Calculated properties

With r2SCAN+rVV10, we obtain for β-Si3N4(0001) with 6.0 NH2 per nm² and 6.0 NH per nm², after exchanging 4.0 NH2 per nm² for F (1.50 nm² cell) a HOMO level of the slab's upper half relative to vacuum of -5.51 eV and a conduction band minimum of the slab's upper half relative to vacuum of -0.61 eV.

With r2SCAN+rVV10, we obtain for structurally rearranged fluorine-bearing amorphous Al2O3 with 2.7 oxygen atoms per square nanometer each replaced by 2 F (1.11 nm² cell) (remark: one patch of a glass that a learned potential made) a HOMO level of the slab's upper half relative to vacuum of -9.10 eV and a conduction band minimum of the slab's upper half relative to vacuum of -3.38 eV.

With HSE06//r2SCAN+rVV10, we obtain for hydroxylated β-Ga2O3(010) (terminal OH: 5.8 nm⁻², bridging OH: 5.8 nm⁻²) after 0.7 OH → Cl substitutions per nm² (1.37 nm² cell) a HOMO level of the slab's upper half relative to vacuum of -8.10 eV and a conduction band minimum of the slab's upper half relative to vacuum of -3.40 eV.

With r2SCAN+rVV10, we obtain for Si0.5Ge0.5(100)-(2×1) with one H per dimer atom, after substituting F for 0.8 H per nm² (1.23 nm² cell) (remark: one random arrangement of the alloy; this method missed its lab check on level shifts) a HOMO level of the slab's upper half relative to vacuum of -5.21 eV and a conduction band minimum of the slab's upper half relative to vacuum of -3.79 eV.

Calculations on surface-hydroxylated bixbyite Y2O3(111) (3.1 × 10¹⁴ bridging OH/cm²) after HF uptake of 2.1 × 10¹⁴ cm⁻² (1.94 nm² cell) with r2SCAN+rVV10 yield a HOMO level of the slab's upper half relative to vacuum of -4.94 eV and a conduction band minimum of the slab's upper half relative to vacuum of -0.93 eV.

Calculations on a rearranged form of fluorinated rutile TiO2(110), with terminal F and bridging F (1.15 nm² cell) with HSE06//r2SCAN+rVV10 (remark: sensitive to the slab's thickness) yield a HOMO level of the slab's upper half relative to vacuum of -10.01 eV and a conduction band minimum of the slab's upper half relative to vacuum of -5.81 eV.

Calculations on the (0001) face of 4H-SiC, each outermost silicon atom capped by one OH, after exchanging 6.1 OH per square nanometer for fluorine (0.98 nm² cell) with HSE06//r2SCAN+rVV10 (remark: on the hexagonally stacked one of this polytype's two terraces; r2SCAN+rVV10 missed its lab check on level shifts; the starting surface has a lower form) yield a HOMO level of the slab's upper half relative to vacuum of -7.35 eV and a conduction band minimum of the slab's upper half relative to vacuum of -3.83 eV.

With r2SCAN+rVV10, we obtain for wurtzite ZnO(0001), hydroxylated at 5.6 bridging OH per nm², with Br substituted for 0.9 OH per nm² (1.08 nm² cell) (remark: a rebuilt layer, which a real surface needn't reach; the polar slab has an unscreened field) a HOMO level of the slab's upper half relative to vacuum of -5.04 eV and a conduction band minimum of the slab's upper half relative to vacuum of -3.42 eV.

Calculations on fluorinated monoclinic ZrO2(001), with 7.5 bridging F per nm² (1.07 nm² cell) with r2SCAN+rVV10 yield a HOMO level of the slab's upper half relative to vacuum of -8.15 eV and a conduction band minimum of the slab's upper half relative to vacuum of -3.70 eV.

Calculations on initially bare bixbyite In2O3(111), after replacing 6.8 O per nm² by S (1.78 nm² cell) with HSE06//r2SCAN+rVV10 yield a HOMO level of the slab's upper half relative to vacuum of -6.98 eV and a conduction band minimum of the slab's upper half relative to vacuum of -4.26 eV.

Calculations on m-HfO2(-111) with 2.3 terminal and 2.3 bridging OH nm⁻², after Br substitution of 3.1 OH nm⁻² (1.31 nm² cell) with r2SCAN+rVV10 yield a HOMO level of the slab's upper half relative to vacuum of -6.89 eV and a conduction band minimum of the slab's upper half relative to vacuum of -2.83 eV.

Calculations on HBr/MgO(100) (11.4 molecules nm⁻² adsorbed on the clean surface) (1.41 nm² cell) with HSE06//r2SCAN+rVV10 (remark: a rebuilt layer, which a real surface needn't reach) yield a HOMO level of the slab's upper half relative to vacuum of -7.75 eV and a conduction band minimum of the slab's upper half relative to vacuum of -2.77 eV.

With r2SCAN+rVV10, we obtain for the initially bare rutile SnO2(110) surface at HCl coverage of 7.0 nm⁻² (1.29 nm² cell) (remark: a rebuilt layer, which a real surface needn't reach; sensitive to the slab's thickness) a HOMO level of the slab's upper half relative to vacuum of -7.44 eV and a conduction band minimum of the slab's upper half relative to vacuum of -5.91 eV.

Calculations on AlN(10-10), with one OH on each top Al and one H on each top N, after adsorbing 8.6 HCl per nm² (0.93 nm² cell) with r2SCAN+rVV10 (remark: a rebuilt layer, which a real surface needn't reach; the starting surface has a lower form) yield a HOMO level of the slab's upper half relative to vacuum of -7.22 eV and a conduction band minimum of the slab's upper half relative to vacuum of -3.33 eV.

With r2SCAN+rVV10, we obtain for Si(100)-(2×1), with one OH and one H on each dimer, and every OH on the same side of the row, after replacing 0.8 OH per nm² by Cl (1.18 nm² cell) (remark: this method missed its lab check on level shifts) a HOMO level of the slab's upper half relative to vacuum of -5.28 eV and a conduction band minimum of the slab's upper half relative to vacuum of -3.94 eV.

Calculations on HF/GaN(10-10) (2.0 molecules nm⁻² adsorbed on the clean surface) (0.99 nm² cell) with HSE06//r2SCAN+rVV10 yield a HOMO level of the slab's upper half relative to vacuum of -7.19 eV and a conduction band minimum of the slab's upper half relative to vacuum of -4.20 eV.

Calculations on the (0001) face of low quartz (SiO2), initially adsorbate-free and closed by Si–O–Si linkages, with HBr adsorbed to an areal density of 1.4 nm⁻² (1.44 nm² cell) with r2SCAN+rVV10 (remark: a rebuilt layer, which a real surface needn't reach) yield a HOMO level of the slab's upper half relative to vacuum of -8.07 eV and a conduction band minimum of the slab's upper half relative to vacuum of -2.03 eV.